Calculated properties

Q: What does DFT-LDA give for polar orthorhombic (Pca21) ZrO2 with Gd on 3.12% of the cation sites, Ga on 3.12% of the cation sites and compensating vacancies on 1.56% of the O sites (stress-free, one quasi-random Zr30GdGaO63 cell, single domain, axis 1 the long one and 3 along the polarization as counted from fluorite) (remark: not checked against measurements)?
A: The piezoelectric constant d33 is -3.1 pm/V, the piezoelectric constant d31 is 3.2 pm/V, the piezoelectric constant d32 is -4.1 pm/V, the piezoelectric constant d15 is 1.4 pm/V, the piezoelectric constant d24 is 14.7 pm/V and the piezoelectric constant d33,f of a clamped film (along c) is -3.52 pm/V.

Task: estimate the r²SCAN+rVV10 result for polar orthorhombic (Pca21) ZrO2 with Cd on 9.38% of the cation sites and compensating vacancies on 4.69% of the O sites (stress-free, one quasi-random Zr29Cd3O61 cell, single domain, axis 1 the long one and 3 along the polarization as counted from fluorite) (remark: not checked against measurements; the polar phase is strongly distorted).
Answer: piezoelectric constant d33 2.2 pm/V, piezoelectric constant d31 8.1 pm/V, piezoelectric constant d32 -6.1 pm/V, piezoelectric constant d15 9.8 pm/V, piezoelectric constant d24 13.5 pm/V and piezoelectric constant d33,f of a clamped film (along c) 2.19 pm/V

Q: What does DFT-LDA give for wurtzite GaN with Li on 2.08% of the cation sites and Zr on 4.17% of the cation sites (stress-free, one quasi-random Ga45Zr2LiN48 cell, single domain) (remark: the same calculation in r2SCAN+rVV10 missed its lab check)?
A: The piezoelectric constant d33 is 3.8 pm/V, the piezoelectric constant d31 is -1.9 pm/V, the piezoelectric constant d15 is -3.6 pm/V and the piezoelectric constant d33,f of a clamped film (along c) is 2.74 pm/V.

Task: estimate the DFT-LDA result for wurtzite GaN doped with 4.17% Gd on the cation sites (fully relaxed, single Ga46Gd2N48 SQS, single domain) (remark: the same calculation in r2SCAN+rVV10 missed its lab check).
Answer: piezoelectric constant d33 3.4 pm/V, piezoelectric constant d31 -1.8 pm/V, piezoelectric constant d15 -3.8 pm/V and piezoelectric constant d33,f of a clamped film (along c) 2.42 pm/V